DFT results

With PBE, we obtain for Sc₂In₃AlN₆ in #8 a calculated band-gap energy of 1.13 eV.
With HSE06, we obtain for In₂GaAlN₄ in #8 a calculated band-gap energy of 1.80 eV.
With PBE, we obtain for ZnMn₂Te₄ in #227 ((110) in-plane biaxial strain of +1.6%) a calculated band-gap energy of 0.00 eV.
Calculations on B2 rhodium aluminide (pressure: 7.5 GPa) with PBE yield a calculated band-gap energy of 0.00 eV.
With PBE0@PBE, we obtain for GeSi₄ in #8 ((100) in-plane biaxial strain of -1%) a calculated band-gap energy of 1.60 eV. Experimentally, Si0.8Ge0.2 (alloy, amorphous) has an optical gap of 1.62 eV (film, hydrogenated (a-Si1-xGex:H), glow discharge).
With HSEsol, we obtain for CO2 in I-4m2 a calculated band-gap energy of 9.79 eV.
Calculations on zinc-blende ZnO with LDA yield a calculated band-gap energy of 0.61 eV. In the lab, it shows a band gap of 3.27 eV (zinc blende).
With HSE06@PBE, we obtain for Mo₂SSe₂Te in #6 a calculated band-gap energy of 1.09 eV.